crystal	functional	remark	log10 kf(200 °C) in s⁻¹	log10 kf(300 °C) in s⁻¹	log10 kf(400 °C) in s⁻¹	log10 of the reverse reaction rate per site in s⁻¹ at unit coverages and 300 °C
formation of cyclo[C(C)CCHCHCHCH]* and CH* from cyclo[C(CCH)CCHCHCHCH]* on the Ru(10-15) facet	harmonic transition-state theory on r²SCAN+rVV10//rev-vdW-DF2	the same calculation in rev-vdW-DF2 missed its lab check on barriers	3.2	4.9	6.2	0.5